| Formula | Symmetry | Theory | Remark | Excess enthalpy over a mechanical mixture of Amm2 MgGa$_{2}$GeN$_{4}$ and Amm2 MgAl$_{2}$GeN$_{4}$ [meV/atom] |
|---|---|---|---|---|
| Mg2AlGa3Ge2N8 | Cm | hybrid DFT (HSE06) | doubtful: it includes the strain energy of another functional's geometry | 1.100 |